Calculated properties

- CoCaGe₃ in I4mm: r²SCAN calculated electronic band gap 0.00 eV